Computed values

We ran TASK on nitrogen interstitial close to the SiO₂/Si₃N₄ interface (1.1 Å deep in a-SiO₂ from interface 2, 1 N + 1 Si bonded in charge state +1, 3 Si bonded in charge state -3) (remark: one site in one model; a metastable level in HSE06; includes a wider rearrangement of the stack; the defect moves or rebonds away from this site; not converged with the cell's size; an unsure charge correction; the same calculation in HSE06 missed its lab check) and found that its trap energy ET − EV for the -2/-3 transition, with respect to the a-Si₃N₄ valence band is 1.70 eV.

When an Al vacancy near the interface of Si3N4 on the polar faces of Al0.25Ga0.75N (3.9 Å into the Al0.25Ga0.75N from interface 2, the N face, (000-1), of Al0.25Ga0.75N against Si3N4, at a site bonded to 4 N) is calculated with HSE (remark: one site in one model; a metastable level; the defect moves or rebonds away from this site; this method missed its lab check), the trap energy ET − EV for the +2/+1 transition, with respect to the a-Si₃N₄ valence band is 0.52 eV and the EC − Et (+2/+1, a-Si₃N₄) is 3.92 eV.